Calculated properties

monoclinic GeSi17C18 (010) surface in Pm, No. 6 | r²SCAN+rVV10 | semilocal ionisation potential IP = E_vac − E_V 5.94 eV | χ (semilocal DFT) 3.47 eV
monoclinic RbMo3O9 (001) surface in C2, No. 5, atoms: as cut | r²SCAN | semilocal ionisation potential IP = E_vac − E_V 3.00 eV | χ (semilocal DFT) 1.42 eV